DFT results

[vdW-DF3-opt2] Ge6SSe3Te2 [P3m1], Bi_Te (site 2 of 2), 1 in 6: calculated gap between filled and empty levels = 0.000 eV
[PBEsol] KTcO3 [P21/m], (001) surface, 19.6 Å film: mean distance to the nearest neighbour = 1.985 Å, distance between the film's outermost nuclei = 17.48 Å, shortest distance between two atoms = 1.692 Å
[SCAN+rVV10] K2YScTe4 [P2/m], I_Te (next to 3 K, 1 Sc and 2 Y), 1 in 16 (remark: doubtful: it includes the strain energy of another functional's geometry): substitution energy = 0.19 eV
[r2SCAN] Zr2Ti3CrN6 [P-1]: lattice constant a = 3.086 Å, lattice constant b = 5.309 Å, lattice constant c = 8.102 Å
[r2SCAN] Au4LiPd2 [Immm]: density of states within about 0.4 eV of the Fermi level = 0.323 states/eV per atom, shear modulus (Hill average) = 33.46 GPa, Young's modulus (Hill average) = 92.84 GPa, energy of mixing from Au4Li3 and Au4Pd3 in the Immm structure = -15.67 meV/atom, Poisson's ratio (Hill average) = 0.387, longitudinal speed of sound in a polycrystal = 3.502 km/s
[PBEsol] Ti3W3Al2 [R32]: elastic constant C33 = 277.3 GPa, elastic constant C44 = 79.03 GPa, Poisson's ratio (Hill average) = 0.332, longitudinal speed of sound in a polycrystal = 5.233 km/s, transverse speed of sound in a polycrystal = 2.626 km/s, elastic Debye temperature = 351.9 K
[r2SCAN] Ag7In [Fm-3m], Al_In, 1 in 4: lattice constant a = 8.257 Å, mean distance from the doped site to its 12 nearest neighbours = 2.869 Å, change in volume per atom = -1.126 %
[MACE-MPA-0 (machine-learned potential)] Ca2Pt2Ge [Fdd2]: lowest optical phonon at the zone centre (negative if imaginary) = 54.45 cm⁻¹
[PBEsol] ordered Cd0.8Hg0.2Se0.2Te0.8 [Cm] (remark: without LO-TO splitting): highest zone-center phonon = 178 cm-1
[SCAN] Ru4AlGe5 [Amm2]: magnetic moment = 0.21 μB/atom
[r2SCAN] CaPt2AlGe [P4/nmm], Va_Al^0, 30-atom cell, from the pure elements: formation energy = 2.46 eV
[BEEF-vdW] Sc2Co3Cu2Au2 [Fmm2]: density of states within about 0.4 eV of the Fermi level = 0.695 states/eV per atom, spin polarisation near the Fermi level = -29.44 %, largest spin moment on one atom = 1.358 μB
[r2SCAN] TiMoCu [P4/nmm]: density of states within about 0.2 eV of the Fermi level = 0.484 states/eV per atom
[r2SCAN] RuIr7 [Fm-3m], Ni_Ir (next to 12 Ir), 1 in 28: density of states within about 0.4 eV of the Fermi level = 0.940 states/eV per atom
[r2SCAN] NbW2Mo3Co7 [R3m]: density of states within about 0.4 eV of the Fermi level = 1.050 states/eV per atom, spin polarisation near the Fermi level = -21.70 %, largest spin moment on one atom = 1.877 μB
[vdW-DF3-opt2] CdIn2SiAs4 [I-42m]: volume = 26.6 Å³/atom
[LDA] rock salt GaTe [Fm-3m], Pt_Ga, 1 in 27 (remark: doubtful): density of states within about 0.4 eV of the Fermi level = 0.395 states/eV per atom
[PBEsol] SrLaSi4 [I-4m2], (100) surface, 8.7 Å film: density of states within about 0.2 eV of the Fermi level = 0.512 states/eV per atom
[r2SCAN] delafossite AgAlO2 [R-3m], Se_O, 1 in 26: substitution energy = 5.34 eV
[r2SCAN+rVV10] Ni3ZnAl2 [P4/mmm], (110) surface, 8.1 Å film: work function = 4.89 eV
[HSE06] CsVMo2O8 [P-3], W_Mo, 1 in 6: net spin moment of the cell = 6 μB, largest spin moment on one atom = 1.799 μB
[AM05] Y2Pt6Si [R-3m], (0001) surface, 11.5 Å film: density of states within about 0.2 eV of the Fermi level = 0.394 states/eV per atom
[SOGGA11] V3C [Cmcm], Nb_V (15-fold site), 1 in 18: density of states within about 0.4 eV of the Fermi level = 0.584 states/eV per atom
[HSE06] Ta3TiVC5 [R3m], Va_Ta^0 (site 2 of 3), 40-atom cell, from the pure elements (remark: doubtful: it includes the strain energy of another functional's geometry): formation energy = 6.02 eV